First-principles data

| crystal | system | theory | remark | ¹⁷O QCC (C_Q) [MHz] |
|---|---|---|---|---|
| amorphous InGaZnO4 (cooled at 270 K/ps) | O atom (bonded to 2 Ga and 1 Zn; 2.86 Å from the defect) at an O vacancy holding one H (charge +1; as H on metal; the missing O was bonded to 2 In and 2 Zn; nearest metals Zn at 1.8 Å, Zn at 1.8 Å, In at 2.6 Å, In at 2.7 Å and Ga at 2.8 Å) | LAK on r2SCAN geometries | such values missed their lab check; a learned potential made the glass | 4.30 |